GGA-PBEsol gives Nb₂Ti₃Cu₄ [P3̄m1] (remark: without LO-TO splitting) a highest zone-center phonon of 246 cm-1.
r²SCAN gives NpAl₃ [Pm3̄m] (remark: not the ground state; without LO-TO splitting) a highest zone-center phonon of 278 cm-1.
r²SCAN gives RuPd4CoSi3 [Amm2] (remark: without LO-TO splitting) a highest zone-center phonon of 406 cm-1.
rev-vdW-DF2 gives SbGaO₃ [P4mm] (remark: without LO-TO splitting) a highest zone-center phonon of 654 cm-1.
GGA-PBEsol predicts that Ca₂ScAg₄Ge₃ [P4̄m2] (remark: without LO-TO splitting) has a highest zone-center phonon of 225 cm-1.
SevenNet-l3i5+D3(BJ) (machine-learned potential) gives CGa₄Cl₆O [R3m] (remark: without LO-TO splitting) a highest zone-center phonon of 2224 cm-1.
PET-OMat-S (machine-learned potential) gives Rh₄Ni₅ [I4/mmm] (remark: without LO-TO splitting) a highest zone-center phonon of 243 cm-1.
PET-OMat-S (machine-learned potential) gives Mn4FePtNi4 [P4mm] (remark: doubtful: it relaxed to a cell whose proportions differ from the given one's by over 8%; without LO-TO splitting) a highest zone-center phonon of 261 cm-1.